Computed values

Compound & Symmetry & Case & Method & Surface formation energy [J/m²] \\
\hline
monoclinic Si23CSe48 & No. 5 & (010)-oriented surface & r2SCAN+rVV10 & 0.13 \\